PBE predicts that rhombohedral ordered Sc₀.₅Al₀.₅N(112̄0) surface [R3̄m] (9.2 Å film) has an ionization energy of 3.78 eV. SevenNet-l3i5 (machine-learned potential) predicts that trigonal Ba₂SrHfTi₂O₉ [P3m1] has a highest zone-centre vibration of the computed cell of 773.7 cm⁻¹. PBE predicts that orthorhombic FeCoN [Pmn2₁] has a volume of 9.4 Å³/atom. LDA gives orthorhombic ordered Ni₂Ge₀.₅Si₀.₅(1 0 0) surface [Pmn2₁] (7.5 Å film) a work function of 5.21 eV. MACE-MPA-0 (machine-learned potential) gives In3Al4PAs6 [Cm] a bulk modulus of 69 GPa. PBE gives a neutral native Tl interstitial in NaCl-type thallium bromide (32-atom cell) (remark: doubtful) a net spin moment of the cell of 0.224 μB and a largest spin moment on one atom of 0.022 μB. PBEsol predicts that neutral Te on the Se site (site 2 of 2) in trigonal Cd₃SeTe₂ [P3m1] (36-atom cell, from the pure elements) has a defect formation energy of 0.30 eV. rSCAN gives W substituting for Mo in KMo3S3 [P63/m] (16.7% W) a calculated gap between filled and empty levels of 0.048 eV. PBEsol gives rhombohedral SnGeSeTe(112̄0) surface [R3m] (8.4 Å film) an ionization energy of 4.68 eV. PBEsol gives monoclinic Nb₃W₃C₅ [Cm] a density of states within about 0.4 eV of the Fermi level of 0.403 states/eV per atom. PBEsol predicts that Ge-site In (site 3 of 11) in triclinic Ge₁₁Si [P1] (1 in 22) has a lattice constant a of 4.030 Å, a lattice constant b of 6.939 Å, a lattice constant c of 10.68 Å, a mean distance from the doped site to its 4 nearest neighbours of 2.560 Å and a change in volume per atom of 1.740 %. HSE06 predicts that a sheet of r-boron nitride [R3m] (2 layers) (remark: doubtful) has an ionization energy of 6.68 eV. r²SCAN+rVV10 gives neutral Li on the In site in cubic Li₂AgIn [F4̄3m] (32-atom cell) a density of states within about 0.4 eV of the Fermi level of 0.303 states/eV per atom. PBE predicts that orthorhombic ordered Mo₀.₅W₀.₅Si₂ [Cmmm] has an energy of mixing from WSi2 and MoSi2 in the I4/mmm structure of -1.622 meV/atom, a Poisson's ratio (Hill average) of 0.162, a longitudinal speed of sound in a polycrystal of 7.591 km/s, a transverse speed of sound in a polycrystal of 4.821 km/s and an elastic Debye temperature of 660.7 K. PBEsol predicts that orthorhombic ordered InP₀.₅As₀.₅ [Pmn2₁] has an elastic Debye temperature of 258.3 K. PBEsol predicts that Se-site Sb in rhombohedral CdHgSeTe [R3m] (1 in 7) has a lattice constant a of 4.493 Å, a lattice constant c of 21.83 Å, a mean distance from the doped site to its 4 nearest neighbours of 2.736 Å and a change in volume per atom of 0.912 %.